Calculated properties

Formula; Space group; Theory; Result
SrFeF5; Cm; r²SCAN+U; "energy offset of the next same-spin conduction band 0.02 eV; hole mass 41 m₀; effective hole mass for density of states calculations 21 m₀; effective valence band density of states (300 K) 2.3e+21 per cm³; energy offset ΔE to the next same-spin valence band 0.69 eV"
Sc2Co5NiB2; P4/mbm; r2SCAN; cell volume per atom 11 Å³ per atom
CaAuIn4; Pmma; r2SCAN; "V_zz(Ca) 1.23 ×10²¹ V/m²; quadrupole asymmetry parameter for calcium 0.92; Ca NQCC (absolute value) 1.21 MHz; highest zero-field quadrupole resonance frequency of the Ca nuclei 0.237 MHz"
Mg3Al2; P4132; r2SCAN; DOS at the Fermi level 0.33 per eV per atom
Fr8I3Br4; C2/m; r²SCAN+rVV10; "I 5p partial density of states at the Fermi level per eV per I atom 0.011; Br 4p partial density of states at the Fermi level per eV per Br atom 0.010"
Sr4Ti4O11; Pmm2; r²SCAN+U; "Bader partial charge averaged over Sr sites 1.60 e; Bader partial charge averaged over Ti sites 2.15 e; Bader partial charge averaged over O sites -1.36 e"
Ti3SnC2 MAX phase; P63/mmc; r2SCAN; cell volume per atom 13 Å³ per atom
CH3CsN2O; P212121; r²SCAN+rVV10; calculated band gap 4.8 eV